First-principles data

With r2SCAN + T-matrix and Boltzmann transport, we obtain for Sc on C's site in 3C-SiC [F-43m] (charge +3, Sc relaxed off the site, like an interstitial beside a vacancy, no free-carrier scattering, 1e20 defects/cm³) (remark: this method missed its lab check on dopants that give free carriers; the defect's scattering is probably a little low; rough, as an atom is too loosely held to be harmonic) a lattice thermal conductivity at 300 K (free paths limited by boundaries to 20 nm) of 25.8 W/(m K), a lattice thermal conductivity at 300 K (free paths limited by boundaries to 100 nm) of 49.7 W/(m K) and a lattice thermal conductivity at 300 K (free paths limited by boundaries to 1000 nm) of 76.4 W/(m K).